m-hafnium oxide, Ba_Hf–Li_i pair, charge -1
functional: r2SCAN meta-GGA
remark: such values missed their lab check
O 1s binding energy shift relative to defect-free bulk in the initial-state approximation (single atom 0.9 Å from the defect centre): -0.58 eV
O 1s binding energy shift relative to defect-free bulk in the initial-state approximation (single atom 2.2 Å from the defect centre): -0.22 eV
O 1s binding energy shift relative to defect-free bulk in the initial-state approximation (single atom 2.4 Å from the defect centre): -0.50 eV
O 1s binding energy shift relative to defect-free bulk in the initial-state approximation (single atom 2.7 Å from the defect centre): -0.67 eV
O 1s binding energy shift relative to defect-free bulk in the initial-state approximation (single atom 3.0 Å from the defect centre): 0.10 eV
oxygen 1s initial-state core-level shift (CLS) in binding energy with respect to the pristine crystal, for the one atom with the lower value among 2 inequivalent types 3.2 Å from the center of the defect: -0.73 eV